Simulation summary

Formula; Space group; Case; Method; Result
Ba2 Be1 N2 O2 Si1; C2, no. 5; -; HSE06; computed electronic band gap 4.14 eV
BaTa₂O₆ (barium metatantalate); P6₃/mcm, no. 193; element: O; r2SCAN; surface oxygen vacancy formation energy 5.88 eV
Au4 Pd3 Th1(113); P4mm, no. 99; -; r2SCAN; specific surface energy 1.10 J m-2
Ag1 Ba2 Hf1 Li1 O8 Sc2 Sr2 Te2; I4̄m2, no. 119; -; r2SCAN; "elastic shear modulus 57 GPa; Young modulus 141 GPa"
TlNi2GeO3(AsO4); R-3; -; r2SCAN+U; "maximum on-site magnetic moment 1.72 μB; μ_0M_s 0.00 T; E(lowest non-FM order) − E(FM) -3 meV per magnetic atom"
LaRh2Si2; I4/mmm; -; r2SCAN; incompressibility 130 GPa
CaAl2Te4; R-3m; -; r2SCAN+rVV10; "density ρ 4.39 g cm⁻³; energy above the lowest-energy combination of other phases 68 meV per atom; cohesive energy 3.67 eV/atom"
MgGa₂S₄ (magnesium thiogallate); I4̄2m, no. 121; -; r2SCAN+rVV10; ΔHf -1.06 eV/atom
eta-Hf3N2; R-3m; -; r2SCAN; "density ρ 13.50 g cm⁻³; energy above the lowest-energy combination of other phases -28 meV per atom; cohesive energy 7.34 eV/atom; DOS at the Fermi level 0.25 per eV per atom"
V5W3Re10Al2; I4/mmm; (116) surface; r2SCAN; specific surface energy 3.66 J m-2
Al1 N2 Ta1; P3m1, no. 156; -; r2SCAN; computed electronic band gap 0.00 eV
Ge2 Se1 Te1; P6₃mc, no. 186; -; r2SCAN; net spin moment 0.00 Bohr magnetons per atom
Li1 S3 Se1 Y1 Yb2; Pnma, no. 62; -; r2SCAN; "elastic shear modulus 41 GPa; Young modulus 97 GPa"
CaCu2Te2; R-3m; -; HSE06; "computed minimum direct band gap 1.81 eV; computed energy gap including spin-orbit interaction 0.92 eV"
La4O4TeSe; P-3m1; -; r2SCAN; net spin moment 0.00 Bohr magnetons per atom
Y5Pd14; P-1; -; r2SCAN; "density ρ 9.45 g cm⁻³; energy above the lowest-energy combination of other phases 38 meV per atom; cohesive energy 4.95 eV/atom; DOS at the Fermi level 0.29 per eV per atom"